First-principles data

We ran r²SCAN+rVV10 on one O2 molecule on free-standing graphene with a V2 defect whose 4 edge carbons are exchanged for O and found that its zero-point energy shift of the penetration transition state relative to the free-gas limit is 0.088 eV. When one O2 molecule on isolated monolayer h-BN perforated by a ten-atom, two-ring pore with 8 edge atoms each passivated by one H (relaxed defect not equivalent on both faces, the upper face chosen by convention) is calculated with r²SCAN+rVV10 (remark: the molecule can also react with the sheet), the zero-point energy shift of the penetration transition state relative to the free-gas limit is 0.018 eV.